TM run on Mo1 Ta4 (10-11) [R-3m], slab thickness = 11.5 Å (remark: doubtful: it includes the strain energy of another functional's geometry) finished: E_surf = 3.38 J/m2
r2SCAN meta-GGA run on Ca2 Ga3 In1 Rh4 [P-4m2], neutral In on the Rh site (site 1 of 3), 30-atom supercell, referenced to the pure elements finished: defect formation energy = 1.69 eV
PET-MAD-S 1.6 (machine-learned potential) run on Pd1 Rh2 [I4/mmm] finished: minimum optical phonon frequency ω_min at the Γ point (imaginary modes negative) = 128.3 cm⁻¹
r2SCAN meta-GGA run on GeCr2VSe6 [R3], Bi substituting for Ge, 1 in 4 finished: lattice constant a = 6.508 Å, length of lattice vector c = 17.38 Å, average of the 6 shortest interatomic distances from the doping site = 2.830 Å, relative change in mean atomic volume = 2.231 %
PET-OMAD-S+D3(BJ) (machine-learned potential) run on Al1 Ga4 Sb5 [I-4m2], neutral missing Al atom, 50-atom supercell, referenced to the pure elements finished: defect formation energy = 1.78 eV
r2SCAN meta-GGA run on Hf2 P1 Se2 [R-3m], ultrathin sheet, number of layers: 3 (remark: doubtful) finished: vacuum work function = 5.20 eV
PBEsol+D3 run on Cd4 Mg1 Te5 (11-20) [R3m], slab thickness = 6.9 Å finished: CBM depth below vacuum = 3.50 eV
mBEEF run on Ge3 Hf1 O8 [P2/m], neutral Li interstitial, 48-site supercell finished: theoretical maximum bandgap in the neighbourhood of the Fermi energy = 2.248 eV, theoretical E_gap (HOMO-LUMO) = 0.000 eV
HSE06 hybrid DFT run on Pb3 S1 Se4 Sn2 [I4/mmm], neutral Pb on the Sn site, 30-site supercell (remark: doubtful: the cells may differ in a second way, such as a distortion that only some of them made, so their differences needn't come from the stated change) finished: theoretical maximum bandgap in the neighbourhood of the Fermi energy = 0.314 eV, theoretical E_gap (HOMO-LUMO) = 0.314 eV
r2SCAN meta-GGA run on Al1 As4 Ga2 In1 [Pmm2], neutral missing Ga atom (site 1 of 2), 32-atom supercell, referenced to the pure elements finished: defect formation energy = 3.81 eV
HSE06 hybrid DFT run on Ag2 Br2 Hg1 I2 [C2], substitutional Zn impurity at the Ag site (site 1 of 2), sublattice concentration 1/10 finished: substitution energy = 0.34 eV
rVV10 run on P2 Se4 Zr5 [C2/m], neutral P interstitial, 33-site supercell finished: mean density of states in a window of roughly ±0.4 eV centred on EF = 0.382 states/eV per atom
r2SCAN meta-GGA run on C6 Ta1 V5 [C2/m], neutral missing C atom (site 2 of 2), 36-site supercell finished: average outward relaxation of the first-neighbor shell around the defect = 0.132 Å, largest atomic shift in the host crystal = 0.181 Å
r2SCAN meta-GGA run on Co1 Nb8 (100) [I4/mmm], slab thickness = 14.4 Å (remark: doubtful: the cells may be in different spin or electronic states, so their differences needn't come from the stated change) finished: E_surf = 2.45 J/m2
r2SCAN meta-GGA run on As2 Cu2 K3 Rb1 [Pm], neutral missing Rb atom, 32-atom supercell, referenced to the pure elements finished: defect formation energy = 1.18 eV
r2SCAN+D3(BJ)-ATM run on Al3 N8 Sc5 [P2/m] finished: theoretical maximum bandgap in the neighbourhood of the Fermi energy = 0.788 eV, theoretical E_gap (HOMO-LUMO) = 0.788 eV
DFT (PBEsol) run on Co1 Ge3 Ti4 (101) [I4/mcm], slab thickness = 4.4 Å finished: E_surf = 1.87 J/m2
SCAN+rVV10 run on Nb2 Se5 Te3 W2 [P1], substitutional P impurity at the Te site (site 3 of 3), sublattice concentration 1/6 (remark: doubtful: it includes the strain energy of another functional's geometry) finished: substitution energy = 0.45 eV
DFT (PBEsol) run on Cd1 Te1 [P42/mnm] finished: formation energy = -0.33 eV/atom; vs experimental value: Cd1 Te1 (zincblende, F-43m): formation enthalpy = -0.479 eV/atom
HSE06 hybrid DFT run on Al1 As2 Ga4 P3 (11-20) [R3m], slab thickness = 7.8 Å finished: CBM depth below vacuum = 3.92 eV
vdW-DF-cx run on As2 Ba3 Be3 H3 P1 [R3] (remark: doubtful: it includes the strain energy of another functional's geometry) finished: formation energy = -0.77 eV/atom
r2SCAN meta-GGA run on In1 Pt6 Sc1 [P4/mmm], substitutional Cd impurity at the In site, sublattice concentration 1/4 finished: lattice constant a = 4.001 Å, length of lattice vector c = 7.996 Å, average of the 12 shortest interatomic distances from the doping site = 2.848 Å, relative change in mean atomic volume = -0.079 %
vdW-DF run on O5 Ti3 Zr2 [C2/m] (remark: doubtful: it includes the strain energy of another functional's geometry) finished: formation energy = -2.62 eV/atom
r2SCAN+D3(BJ) run on Sc2PdZn5 [P21/m], Hf substituting for Sc (10-fold site), 1 in 8 finished: substitution energy = 0.52 eV